DFT results

HfTiO4 (P2/c), (001) surface, 7.7 Å film
functional: DFT-PBE
average distance from each atom to its closest neighbor: 1.948 Å
vertical distance between the film's topmost and bottommost nuclei: 6.087 Å
smallest interatomic separation: 1.844 Å

In2Sn, (001)-cut slab, ~7 Å slab cut parallel to {110} of the tetragonal parent structure, with Cd occupying the outermost In sites
functional: DFT-PBEsol
average distance from each atom to its closest neighbor: 3.154 Å
geometric thickness (center to center of the outermost atoms): 4.564 Å
first-neighbor distance from a substitutional site to the film's host atoms: 3.154 Å

WMo2Si6 (C222), (001) surface, 13.2 Å film
functional: DFT-PBE
average distance from each atom to its closest neighbor: 2.522 Å
vertical distance between the film's topmost and bottommost nuclei: 11.12 Å
smallest interatomic separation: 2.443 Å

stannic sulfide (SnS2) (Fd-3m), (001)-oriented surface, film thickness 5.2 Å
functional: DFT-PBEsol
average distance from each atom to its closest neighbor: 2.472 Å
vertical distance between the film's topmost and bottommost nuclei: 2.933 Å
smallest interatomic separation: 2.457 Å

Ni3In2Bi2(001) surface (C2/m), film thickness 5.1 Å
functional: DFT-r2SCAN
average distance from each atom to its closest neighbor: 2.547 Å
vertical distance between the film's topmost and bottommost nuclei: 3.180 Å
smallest interatomic separation: 2.463 Å

Fe3Sn(0001) surface (P63/mmc), film thickness 6.4 Å
functional: DFT-PBEsol
average distance from each atom to its closest neighbor: 2.485 Å
vertical distance between the film's topmost and bottommost nuclei: 4.823 Å
smallest interatomic separation: 2.386 Å

Ni, (0001) film, about 8 Å thick, with Cu for the outermost Ni
functional: DFT (LDA)
average distance from each atom to its closest neighbor: 2.419 Å
geometric thickness (center to center of the outermost atoms): 6.029 Å
first-neighbor distance from a substitutional site to the film's host atoms: 2.461 Å

elemental iron (Fe) (Fm-3m), (001)-oriented surface, film thickness 6.8 Å
functional: DFT-PBEsol
remark: doubtful
average distance from each atom to its closest neighbor: 2.309 Å
vertical distance between the film's topmost and bottommost nuclei: 4.920 Å
smallest interatomic separation: 2.309 Å

EuGaAl2As(11-20) surface (P3m1), film thickness 8.5 Å
functional: DFT-PBEsol
average distance from each atom to its closest neighbor: 2.617 Å
vertical distance between the film's topmost and bottommost nuclei: 6.936 Å
smallest interatomic separation: 2.490 Å

ScVTe10 (Amm2), sheet, 2 layers
functional: PBE+D3(BJ)
average distance from each atom to its closest neighbor: 2.830 Å
geometric thickness (center to center of the outermost atoms): 12.37 Å
mean interlayer distance: 7.171 Å

Al3In2GaTe3Se3, sheet
functional: DFT-r2SCAN
average distance from each atom to its closest neighbor: 2.524 Å
geometric thickness (center to center of the outermost atoms): 5.352 Å
lattice constant a: 6.913 Å
b-axis lattice constant: 6.935 Å
average distance d_avg from In to the 4 nearest atoms: 2.754 Å
average distance d_avg from Al to the 4 nearest atoms: 2.564 Å

MgBi2TiO6(11-20) surface (R-3), film thickness 8.5 Å
functional: DFT-PBEsol
average distance from each atom to its closest neighbor: 2.000 Å
vertical distance between the film's topmost and bottommost nuclei: 7.604 Å
smallest interatomic separation: 1.785 Å

strontium iron arsenide (SrFe2As2) (I4/mmm), (101)-oriented surface, film thickness 3.8 Å
functional: DFT-PBE
remark: doubtful
average distance from each atom to its closest neighbor: 2.495 Å
vertical distance between the film's topmost and bottommost nuclei: 3.439 Å
smallest interatomic separation: 2.287 Å

CaBi2, (001)-cut slab, approximately 9 Å thick, with Ba on the outermost Ca sites
functional: DFT-PBEsol
average distance from each atom to its closest neighbor: 3.150 Å
geometric thickness (center to center of the outermost atoms): 7.681 Å
first-neighbor distance from a substitutional site to the film's host atoms: 3.510 Å

SnSSe (P63mc), free-standing 2D crystal, 2-layer stack
functional: PBE+D3(BJ)
average distance from each atom to its closest neighbor: 2.642 Å
geometric thickness (center to center of the outermost atoms): 8.986 Å
mean interlayer distance: 5.906 Å

Hf3NbS8, free-standing 2D crystal
functional: DFT-PBE
average distance from each atom to its closest neighbor: 2.524 Å
geometric thickness (center to center of the outermost atoms): 3.192 Å
lattice constant a: 6.983 Å
average distance d_avg from Hf to the 6 nearest atoms: 2.574 Å
average distance d_avg from Nb to the 6 nearest atoms: 2.496 Å

ferroelectric lithium metatantalate(11-20) surface, film thickness 5.2 Å
functional: DFT-PBE
average distance from each atom to its closest neighbor: 1.874 Å
vertical distance between the film's topmost and bottommost nuclei: 4.895 Å
smallest interatomic separation: 1.818 Å

FeB-type TiSi (Pnma), (010) surface, 5.4 Å film
functional: DFT-PBEsol
average distance from each atom to its closest neighbor: 2.437 Å
vertical distance between the film's topmost and bottommost nuclei: 3.869 Å
smallest interatomic separation: 2.368 Å

Al2TeSe (R3m), sheet, 2 layers
functional: PBE+D3(BJ)
average distance from each atom to its closest neighbor: 2.550 Å
geometric thickness (center to center of the outermost atoms): 13.36 Å
mean interlayer distance: 8.340 Å

La2CdSnO6(001) surface (P21/c), film thickness 6.0 Å
functional: DFT-PBEsol
average distance from each atom to its closest neighbor: 2.107 Å
vertical distance between the film's topmost and bottommost nuclei: 4.973 Å
smallest interatomic separation: 1.992 Å

Ba2CuO3(001) surface (Immm), film thickness 12.9 Å
functional: DFT-PBEsol
average distance from each atom to its closest neighbor: 2.181 Å
vertical distance between the film's topmost and bottommost nuclei: 10.29 Å
smallest interatomic separation: 1.890 Å

SnSTe (P3m1), sheet, 3 layers
functional: r2SCAN+D3(BJ)
average distance from each atom to its closest neighbor: 2.727 Å
geometric thickness (center to center of the outermost atoms): 15.83 Å
mean interlayer distance: 6.300 Å

MoCoSi(110) surface (F-43m), film thickness 7.8 Å
functional: DFT-PBE
average distance from each atom to its closest neighbor: 2.322 Å
vertical distance between the film's topmost and bottommost nuclei: 6.095 Å
smallest interatomic separation: 2.262 Å

HfZr (P-6m2), (11-20) surface, 9.6 Å film
functional: DFT-PBE
average distance from each atom to its closest neighbor: 3.045 Å
vertical distance between the film's topmost and bottommost nuclei: 7.798 Å
smallest interatomic separation: 3.010 Å

In2AlP2Sb (Imm2), (010) surface, 10.7 Å film
functional: DFT-r2SCAN
average distance from each atom to its closest neighbor: 2.524 Å
vertical distance between the film's topmost and bottommost nuclei: 9.263 Å
smallest interatomic separation: 2.392 Å

CrNb2CN2(010) surface (Imm2), film thickness 8.6 Å
functional: DFT-r2SCAN
average distance from each atom to its closest neighbor: 2.079 Å
vertical distance between the film's topmost and bottommost nuclei: 6.851 Å
smallest interatomic separation: 1.968 Å

BeSiCTe (R3m), sheet, 4 layers
functional: PBE+D3(BJ)
average distance from each atom to its closest neighbor: 2.020 Å
geometric thickness (center to center of the outermost atoms): 22.36 Å
mean interlayer distance: 6.286 Å

Ni2In3, (0001)-cut slab, approximately 10 Å thick, with Al on the outermost In sites
functional: DFT (LDA)
average distance from each atom to its closest neighbor: 2.487 Å
geometric thickness (center to center of the outermost atoms): 8.325 Å
first-neighbor distance from a substitutional site to the film's host atoms: 2.361 Å

rock-salt lead monoselenide(001) surface (Fm-3m), film thickness 6.1 Å
functional: DFT-PBEsol
average distance from each atom to its closest neighbor: 2.794 Å
vertical distance between the film's topmost and bottommost nuclei: 2.845 Å
smallest interatomic separation: 2.794 Å

MoIr3(111) surface (Pm-3m), film thickness 11.1 Å
functional: DFT-PBEsol
average distance from each atom to its closest neighbor: 2.651 Å
vertical distance between the film's topmost and bottommost nuclei: 8.792 Å
smallest interatomic separation: 2.579 Å

WGeSi(110) surface (I4mm), film thickness 4.6 Å
functional: DFT-PBEsol
average distance from each atom to its closest neighbor: 2.537 Å
vertical distance between the film's topmost and bottommost nuclei: 2.899 Å
smallest interatomic separation: 2.489 Å

WSeTe (P63mc), free-standing 2D crystal, 2-layer stack
functional: PBE+D3(BJ)
average distance from each atom to its closest neighbor: 2.603 Å
geometric thickness (center to center of the outermost atoms): 10.15 Å
mean interlayer distance: 6.633 Å